Calculated properties

rev-vdW-DF2 predicts that the band of the symmetric C-H stretch of CH3 bonded to Si (2 modes per cell) at the reacting site after the step O-H* + SiMe3Cl → O-SiMe2Cl* + CH4 on amorphous SiO$_{2}$ surface with 4.1 OH groups per nm² (cell covering 1.5 square nanometres) (remark: such values missed their lab check in r2SCAN+rVV10; one small patch, and a learned potential made the glass; the product may have lower forms) has an intensity-weighted centroid of the harmonic frequencies of 2945 cm⁻¹.

r2SCAN+rVV10 predicts that the band of the symmetric C-H stretch of CH2 bonded to C and N (the lower in wavenumber of 2 such; one mode per cell) at the reacting site after the step Hf(NEtMe)4 → Hf(NEtMe)3* + NEtMe* on bare Si(100), with buckled dimers (p(2×2)) (1.2 nm² cell) (remark: the product may have lower forms) has a harmonic vibrational frequency of 2915 cm⁻¹, a Morse-corrected vibrational frequency of 2781 cm⁻¹ and a harmonic wavenumber with deuterium substituted for hydrogen of 2120 cm⁻¹.